crystal & space group & theory & result \\
\hline
Nb$_2$SC & Imm2 & PET-MAD-S 1.6 (machine-learned potential) & shear modulus (Hill average) 129.2 GPa; Young's modulus (Hill average) 317.5 GPa \\
TaReS$_4$ & Pm & PET-OMat-S+D3(BJ) (machine-learned potential) & shear modulus (Hill average) 43.55 GPa; Young's modulus (Hill average) 106.7 GPa; Poisson's ratio (Hill average) 0.225 \\